Computed values

HSE run on silicon (Si), (Pt_Si + C_i) complex, charge +1, spin 1/2, about Cs symmetry, nucleus: Si with 4 Si at 2.32 to 2.36 Å, 3.29 Å from the atom with the most spin, mean of 2 alike (remark: the isotropic part lacks core polarization) finished: principal ²⁹Si hyperfine value (smallest in size) = -37.9 MHz, principal ²⁹Si hyperfine value (middle in size) = -38.5 MHz, principal ²⁹Si hyperfine value (largest in size) = -56.1 MHz